crystal, space group, case, functional, remark, result
BaSr2FeO5, Immm, -, GGA-PBEsol, doubtful, formation energy per atom -2.40 eV/atom
LiY2C3O9F, "P-6m2, no. 187", -, DFT-LDA, -, formation energy per atom -2.67 eV/atom
TaZr3C2N2, P-6m2, on the lattice of TaNb3C2N2, r²SCAN, -, average nearest-neighbour interatomic distance 2.207 Å; average Zr-site bond length (6 nearest neighbors) 2.235 Å
Na2LaScSeS3, "Pm, no. 6", biaxially strained by +2% in the (010) plane, r2SCAN50, -, theoretical electronic band gap 5.31 eV
HfOTe, P4/nmm, -, PET-OMat-S+D3(BJ) (machine-learned potential), doubtful: it relaxed to a cell whose proportions differ from the given one's by over 8%, "average κL at room temperature 7.818 W/m·K; lattice contribution to the thermal conductivity normal to the c axis at room temperature 11.08 W/m·K; c-axis κ_lat at room temperature 1.295 W/m·K; isotopically pure lattice thermal conductivity κ_pure at room temperature, averaged over x, y and z 7.956 W/m·K"
BiSbTe2S, "P2/m, no. 10", -, r2SCAN+D3(BJ), -, theoretical electronic band gap 0.42 eV
SrPb5Te6, "C2/m, no. 12", biaxially strained by +1.5% in the (010) plane, r²SCAN, -, total energy per atom referenced to zero strain 3.746 meV atom⁻¹; mean biaxial stress (tension positive) 1.103 GPa
LaBi2O4Br, "P4/mmm, no. 123", uniaxially strained by -1.6% along [100], r2SCAN+D3(BJ)-ATM, -, total energy per atom referenced to zero strain 1.759 meV atom⁻¹; uniaxial tensile stress (negative in compression) -1.910 GPa